formula & case & method & remark & result \\
\hline
H on an interstitial site at the (011) twin boundary in C54-structured TiSi$_2$ & solute coverage of one atom per 1.13 nm², a < b < c setting & RPBE & not checked against measurements; the fracture surfaces are metastable; may depend strongly on the coverage & change in ideal work of separation per segregant atom, Rice-Wang thermodynamic model, segregant at its most favourable site on either fracture surface (negative if embrittling) -0.70 eV \\
substitutional Cl on a Si site at the C54 TiSi$_2$(001)/N-terminated TiN(111) coincidence interface & one solute per 1.38 nm² of interface, 7:19 surface-cell match, rotation angle 4.2°, TiN under -3.1% and -3.6% in-plane strain, a shortest, c longest & r2SCAN & this method missed its lab check; an idealized interface, with no sites tried inside the TiN; may depend strongly on the coverage; the host has moments that may be an artifact; the conductor would break within itself first; the fracture surfaces are metastable & Rice-Wang change in work of separation per solute atom, solute on the TiSi$_2$ fracture surface (negative if embrittling) -2.43 eV; change in Griffith work of interfacial separation due to the solute, per unit area, solute on the TiSi$_2$ free surface after cleavage -0.28 J m⁻² \\
Co-doped Σ9 (114)[1-10] symmetric tilt grain boundary of fcc Ir & 1.25 nm² per solute atom & PBEsol & only its sign in r2SCAN was checked against measurements; the parted cell's thin grains changed as it relaxed & change in ideal work of separation per segregant atom, Rice-Wang thermodynamic model, segregant at its most favourable site on either fracture surface (negative if embrittling) -0.12 eV \\
Y at the Σ3 (111)[1-10] symmetric tilt grain boundary in bcc Mo & one solute atom per 0.69 nm² & PBEsol & only its sign in r2SCAN was checked against measurements & effect of solute on work of separation, per solute atom, Rice-Wang (positive = cohesion-enhancing, negative = embrittling), without solute rearrangement to other surface sites -0.26 eV \\